Simulation summary

Sn3PbSe4 (space group Pm-3m, No. 221) / PBE / energy of mixing from PbSe and SnSe in the Fm-3m structure: 5.241 meV/atom